First-principles data

We ran DFT (PBEsol) on Rh2Ni (P-3m1) and found that its formation energy per atom is 0.05 eV per atom.